Crystal & Symmetry & System & Functional & Result \\
\hline
Ag₂CdSiSe₄ & #121 & +1% uniaxial strain along [001] & SevenNet-l3i5+D3(BJ) (machine-learned potential) & atomic volume 25 Å^3/atom \\
Al₂In₃P₄Sb & #160 & - & DFT (LDA) & atomic volume 24 Å^3/atom \\
SrPb₃S₄ & #166 & +0.5% uniaxial strain along [1-100] & PET-OMAD-S (machine-learned potential) & strain energy 0.106 meV/atom; longitudinal stress in uniaxial tension (+) or compression (−) 0.257 GPa \\
Fe₃CuNi₂Ge₂ & #69 & - & DFT (PBEsol) & polycrystalline longitudinal sound velocity 5.732 km/s; aggregate shear-wave velocity VS 2.881 km/s; Debye characteristic temperature from elastic data 427.9 K \\